Computed values

- orthorhombic La2O7ScTa [Cmmm], in the La2LuTaO7 lattice: r2SCAN average nearest-neighbor distance 2.151 angstrom, ⟨d⟩ from the Sc site to its 8 NNs 2.477 angstrom
- PtS4Zr, 2D sheet, +1.6% uniaxial strain along the shortest lattice vector, other dimensions fixed: PBE average nearest-neighbor distance 2.464 angstrom, z_max − z_min of the atomic positions 2.954 angstrom, shortest Zr–neighbor distance in the first coordination shell 2.578 angstrom, distance from Zr to its farthest first-shell neighbor 2.579 angstrom
- monoclinic AgCuInSn [Pm], -3% strain along [001], no Poisson relaxation: PBEsol average nearest-neighbor distance 2.689 angstrom, shortest Ag–neighbor distance in the first coordination shell 2.676 angstrom, distance from Ag to its farthest first-shell neighbor 3.295 angstrom
- hexagonal CdSe (cadmium selenide) [P6_3mc], in the CdS lattice: PBEsol average nearest-neighbor distance 2.527 angstrom, ⟨d⟩ from the Se site to its 4 NNs 2.527 angstrom